Computed values

Q: What does RPBE give for the (110) surface of L10 PdNi [P4/mmm] (11.3 Å film)?
A: The calculated E_gap is 0.0 eV.

Task: estimate the r2SCAN+D4 result for V_O⁰ (site 5 of 10) in In4AsPO10 [P1] (32-atom cell, from the pure elements).
Answer: defect formation energy 2.8 eV

Q: What does PET-OMat-S (machine-learned potential) give for Ga2Al2P3As [Cm]?
A: The cell volume per atom is 22 Å³ per atom.

Q: What does DFT (LDA) give for Ge_Sn in AgCu2Sn [P-6m2] (1 in 8) (remark: doubtful: it includes the strain energy of another functional's geometry)?
A: The substitution energy E_sub is 0.2 eV.

Q: What does DFT-PBEsol give for α-NaCoO2 (remark: doubtful)?
A: The low-frequency dielectric constant is 11.

Q: What does DFT-PBE give for MgBeO2 [Cm]?
A: The mean high-frequency relative permittivity is 3.090 and the n∞ (orientational average) is 1.758.

Task: estimate the DFT (r2SCAN) result for a slab model of the (110) surface of SnPtTe4 (about 11 Å thick ({100} on the underlying cubic axes), with Hf for the outermost Pt).
Answer: electron affinity 4.7 eV

Task: estimate the DFT-PBEsol result for V_Ga⁰ (site 1 of 3) in a sheet of GaSe (36-atom cell) (remark: doubtful).
Answer: net spin magnetisation per cell 0.500 μB and largest on-site spin moment 0.084 μB

Q: What does DFT-PBE give for In2GaAl2Sb5(11-20) [R3m] (6.8 Å film)?
A: The mean distance to the closest neighbouring atom is 2.741 Å, the film thickness measured between the outermost atomic centers is 5.309 Å and the shortest nearest-neighbor distance is 2.670 Å.

Task: estimate the HSE06@PBE result for rock-salt KF(110) (9.4 Å film).
Answer: ionisation energy 7.4 eV
In the lab, KF (Fm-3m) shows an ionisation energy of 10.44 eV (photoelectric threshold).

Q: What does DFT (LDA) give for the (11-20) surface of Ga2Al2PAs3 [R3m] (9.8 Å film)?
A: The mean distance to the closest neighbouring atom is 2.379 Å, the film thickness measured between the outermost atomic centers is 8.435 Å and the shortest nearest-neighbor distance is 2.296 Å.

Task: estimate the DFT-PBEsol result for a sheet of SnPtS2Te2.
Answer: calculated E_gap 0.0 eV

Q: What does DFT (r2SCAN) give for the (100) surface of θ-Al2O3 [C2/m] (11.6 Å film)?
A: The electron affinity is 2.3 eV.
Measurements on Al2O3 (phase not stated) find an electron affinity of 1.92 eV.

Task: estimate the SevenNet-0 (machine-learned potential) result for GaAl3As2P2 [Pm].
Answer: Voigt–Reuss–Hill shear modulus 34.69 GPa, modulus of elasticity (Hill average) 90.60 GPa, Poisson's ratio νH in the Hill approximation 0.306, Vickers hardness (empirical model) 5.238 GPa, aggregate compressional wave velocity VP 6.047 km s⁻¹ and S-wave velocity of the polycrystalline material 3.198 km s⁻¹

Task: estimate the DFT-PBEsol result for scheelite-type ZrGeO4.
Answer: density ρ 6.058 g cm⁻³, mean distance to the closest neighbouring atom 1.849 Å, cell parameter a 4.872 Å, cell parameter along the c axis 10.53 Å and average bond length from Zr to its 8 closest atoms 2.193 Å
Experimentally, ZrGeO4 (I41/a) has a = 4.87, c = 10.57 Å (scheelite type).

Task: estimate the DFT-PBEsol result for the (10-10) surface of hexagonal-diamond Ge [P63/mmc] (10.4 Å film, hydrogen-capped).
Answer: slab thickness between the outermost non-H nuclei 7.984 Å and minimum interatomic distance excluding H atoms 2.443 Å

Task: estimate the DFT-PBE result for hexagonal close-packed Zn.
Answer: cell parameter a 2.656 Å, cell parameter along the c axis 4.902 Å, density ρ 7.249 g cm⁻³, mean distance to the closest neighbouring atom 2.656 Å and shortest nearest-neighbor distance 2.656 Å
Experimentally, it has a = 2.66, c = 4.94 Å (hcp, 298 K) and a density of 7.14 g/cm³ (hexagonal close-packed).

Task: estimate the PBE+D3(BJ) result for Cl_Se (site 4 of 6) in HfTaSe3Te [Pm] (1 in 12).
Answer: substitution energy E_sub -0.2 eV

Q: What does DFT (LDA) give for Ta_Hf in Hf2WTiO8 [Cmmm] (1 in 4)?
A: The cell parameter a is 6.646 Å, the b-axis lattice constant is 6.743 Å, the cell parameter along the c axis is 6.079 Å and the volume change per atom is -0.516 %.

Task: estimate the DFT (LDA) result for V_P⁰ (site 3 of 7) in Ga4Al4P7As [P3m1] (48-atom cell, from the pure elements) (remark: doubtful: it includes the strain energy of another functional's geometry).
Answer: defect formation energy 3.6 eV

Q: What does DFT-PBEsol give for the (110) surface of β-Y2Si2O7 [C2/m] (16.3 Å film)?
A: The calculated Eg^dir is 4.164 eV.

Task: estimate the WC result for PtInGa(110) [F-43m] (6.6 Å film).
Answer: work function Φ 4.5 eV

Task: estimate the DFT-PBE result for Cd2SSe [R-3m].
Answer: cell volume per atom 22 Å³ per atom

Q: What does revPBE give for the (11-20) surface of MgCd2PAs [P3m1] (8.4 Å film)?
A: The electron affinity is 4.1 eV.

Task: estimate the PBE+D3(BJ) result for In3AlGa2S3Se3 [Cm].
Answer: calculated E_gap 0.8 eV

Task: estimate the DFT (LDA) result for HfTiS2Se2 [Pm] (remark: doubtful).
Answer: density of electronic states g(E) within roughly 0.2 eV on either side of the Fermi level 0.155 states/eV per atom

Q: What does DFT-PBEsol give for Cu substituting for Pd in PdSe2 [Pa-3] (1 in 8)?
A: The substitution energy E_sub is 0.5 eV.

Task: estimate the DFT (r2SCAN) result for CoNi2Si6(10-10) [P-3m1] (13.1 Å film) (remark: doubtful: it includes the strain energy of another functional's geometry).
Answer: γ_surf 1.8 J/m^2

Task: estimate the r2SCAN+rVV10 result for a sheet of GeBi2Se2Te2 [R3m] (1 layer).
Answer: calculated Eg^dir 0.361 eV

Q: What does DFT-PBEsol give for the (11-20) surface of NaLi5P2 [P3m1] (10.8 Å film)?
A: The ionisation energy is 3.4 eV.

Q: What does PBEsol+D3(BJ) give for MgHgI4 [P2_1/m]?
A: The effective mass of electrons is 0.29 m0.

Task: estimate the DFT (LDA) result for AgCuNiSn(100) [Pmn2_1] (6.7 Å film) (remark: doubtful: it includes the strain energy of another functional's geometry).
Answer: γ_surf 1.4 J/m^2